DFT results

SevenNet-0+D3(BJ) (machine-learned potential) run on CdBeZn2Se2Te2 (Cmm2) (remark: without LO-TO splitting) finished: highest Γ-point phonon frequency = 459 cm^-1
PET-OMat-S (machine-learned potential) run on Zr2CoRuNi2Si4 (C222) (remark: without LO-TO splitting) finished: highest Γ-point phonon frequency = 481 cm^-1
PBE+D3 run on In2TeSe (R3m) (remark: without LO-TO splitting) finished: highest Γ-point phonon frequency = 207 cm^-1
PBE run on InBNP (P3m1), under 5 GPa (remark: without LO-TO splitting) finished: highest Γ-point phonon frequency = 934 cm^-1
PBEsol run on YGaN2 (P3m1) (remark: without LO-TO splitting) finished: highest Γ-point phonon frequency = 629 cm^-1
PBEsol run on CuAu-ordered AlGaN2, (001)-plane biaxial strain: +2% (remark: without LO-TO splitting) finished: highest Γ-point phonon frequency = 660 cm^-1
Stillinger-Weber (force field) run on Zn2SeTe (P3m1), (11-20) biaxial strain, ε∥ = -1.5%, ε⊥ = 0 (remark: without LO-TO splitting) finished: highest Γ-point phonon frequency = 324 cm^-1
PET-OMat-S (machine-learned potential) run on BaMg2Bi2 (P-3m1) (remark: without LO-TO splitting) finished: highest Γ-point phonon frequency = 219 cm^-1
PBEsol run on cubic Laves phase LaAl2, under 3 GPa (remark: without LO-TO splitting) finished: highest Γ-point phonon frequency = 351 cm^-1
PET-OMat-S (machine-learned potential) run on L10 VIr (remark: without LO-TO splitting) finished: highest Γ-point phonon frequency = 227 cm^-1
r2SCAN+D4 run on Mg3Zn2CdS3Se3 (P31m), +2.4% [0001] uniaxial strain (remark: without LO-TO splitting) finished: highest Γ-point phonon frequency = 343 cm^-1
PBEsol run on Ca3ZrHf2O9 (P4/mmm) (remark: without LO-TO splitting) finished: highest Γ-point phonon frequency = 829 cm^-1
MACE-MPA-0 (machine-learned potential) run on Ba3SrSn2O8 (Amm2) (remark: without LO-TO splitting) finished: highest Γ-point phonon frequency = 673 cm^-1
revPBE+D3(BJ) run on Ag3Cl2Br (P-6m2) (remark: without LO-TO splitting) finished: highest Γ-point phonon frequency = 210 cm^-1
SevenNet-l3i5 (machine-learned potential) run on GeC (Pnnm), on the lattice of SiC (remark: without LO-TO splitting) finished: highest Γ-point phonon frequency = 1079 cm^-1
PBEsol run on Al3P2As (P3m1), (10-10) biaxial strain, ε∥ = +2.25%, ε⊥ = 0 (remark: without LO-TO splitting) finished: highest Γ-point phonon frequency = 409 cm^-1